## RaHCl3 (space group #14)
r²SCAN+rVV10 results
cell volume per atom: 27 Å³/atom

## C42H18F8O4 (space group P-1)
r²SCAN+rVV10 results
cell volume per atom: 10 Å³/atom

## CoVAsO6 (space group #163)
r²SCAN+U results
cell volume per atom: 10 Å³/atom

## Co4Ir3 (space group #71)
r2SCAN results
cell volume per atom: 13 Å³/atom

## RbSrF3 (space group #127)
r2SCAN results
cell volume per atom: 20 Å³/atom

## ordered Rb1.5Na0.5CeSe3 (space group #12)
r²SCAN+rVV10 results
cell volume per atom: 31 Å³/atom

## Cs2SnF6 (space group #164)
r2SCAN results
cell volume per atom: 19 Å³/atom

## Y3Mg3Rh2Au (space group P-62m)
r2SCAN results
cell volume per atom: 21 Å³/atom

## Ni8Ga (space group #139)
r2SCAN results
cell volume per atom: 11 Å³/atom

## HfAuZn (space group #189)
r2SCAN results
cell volume per atom: 18 Å³/atom

## CsKSiOS2 (space group #2)
r²SCAN+rVV10 results
cell volume per atom: 26 Å³/atom

## Y3PdAl5 (space group #189)
r2SCAN results
cell volume per atom: 21 Å³/atom

## V8Mo (space group #139)
r2SCAN results
cell volume per atom: 14 Å³/atom

## LaY2GaN (space group #123)
r2SCAN results
cell volume per atom: 23 Å³/atom

## BaSrZnIn (space group #216)
r2SCAN results
cell volume per atom: 34 Å³/atom

## ordered Mg0.5Hg0.25Cd0.25S (space group #121)
r2SCAN results
cell volume per atom: 24 Å³/atom